We ran r²SCAN on tetragonal LaAgOS (space group No. 129) and found that its bulk modulus is 80 GPa.
When tetragonal Ti$_{5}$C$_{4}$H (space group No. 87) is calculated with r²SCAN, the volume is 10.2 Å³ per atom.
We ran AMSET (on r²SCAN's bands) on trigonal Na$_{3}$WSb$_{3}$Te$_{2}$O$_{18}$ (space group No. 150) (wavelength: 248, thickness: 2000, diameter: 80, bias: 5, gap: HSE06, bands: semilocal) and found that its mobility of electrons in the photodiode is 16.3 cm²/(V s) and its mobility of holes in the photodiode is 1.8 cm²/(V s).
We ran HSE on rhombohedral magnesium palladium oxide MgPd$_{3}$O$_{7}$ (space group No. 148) (wavelength: 193) and found that its birefringence at 193 nm on HSE06's bands is 0.406.
When hexagonal Lu-Co-Al compound LuCo$_{2}$Al$_{3}$ (space group No. 191) is calculated with r²SCAN, the net moment is 0.00 μB per atom.
We ran r²SCAN+U on orthorhombic FeGeO$_{3}$F (space group No. 38) and found that its net moment is 0.00 μB per atom.
When ZnSb2 (space group P41212) (temperature: 300) is calculated with r²SCAN+rVV10, the lattice thermal conductivity in its best direction at 300 K by the Boltzmann equation in r2SCAN is 6.89 W/(m K), the mean lattice thermal conductivity with one isotope of each element at 300 K by the Boltzmann equation in r2SCAN is 6.37 W/(m K), the share of the heat-carrying phonons' scattering that is by four-phonon collisions at 300 K by the Boltzmann equation in r2SCAN is 8.8 %, the free path beyond which half of the heat is carried at 300 K by the Boltzmann equation in r2SCAN is 191.3 nm, the lattice thermal conductivity along a at 300 K by the Boltzmann equation in r2SCAN is 6.89 W/(m K) and the lattice thermal conductivity along b at 300 K by the Boltzmann equation in r2SCAN is 6.89 W/(m K).
We ran r²SCAN on cubic Ni-Be compound NiBe$_{3}$ (space group No. 225) and found that its shear modulus is 88 GPa and its Young's modulus is 222 GPa.
We ran perturbation theory (r²SCAN) on rhombohedral ZrIBr (space group No. 160) (temperature: 900, bands: hse06, carriers: holes, doping: 19) and found that its electronic permittivity, as AMSET was given it is 10.1.
We ran r²SCAN on orthorhombic CuAl$_{3}$Sb$_{2}$Te$_{2}$(010) surface (space group No. 26) and found that its ionization potential is 4.91 eV.
When the (10-12) surface of LiCaCuSiS4 (space group P31) is calculated with r²SCAN (remark: perhaps lowered by a distortion), the surface energy is 0.49 J/m².
We ran r²SCAN+rVV10 on tetragonal cesium gallium telluride CsGaTe$_{2}$ (space group No. 92) and found that its energy of formation is -0.90 eV per atom.